First-principles data

formula & symmetry & theory & quadrupole coupling size (V) [MHz] & highest NQR line (V) [MHz] & field gradient Vzz (Rh) [×10²¹ V/m²] & field gradient's asymmetry (Rh) \\
\hline
RhVMg & P4/nmm, tetragonal & r²SCAN & 0.142 & 0.030 & -3.03 & 0.00 \\